[r2SCAN+rVV10] isolated Ir adatom on Ir(111) with 0.25 ML of Pt substituted into the surface layer (remark: the added element's arrangement is assumed): nearest-neighbour distance to Ir at the saddle point for the most facile hop = 2.36 angstrom, adatom height at the transition state of the easiest hop, relative to the clean surface's outermost atom = 1.88 angstrom, Bader charge at the saddle point for the most favorable hop = 0.00 e, size of the adatom's Hirshfeld spin moment at the activated state of the easiest hop = 1.34 Bohr magnetons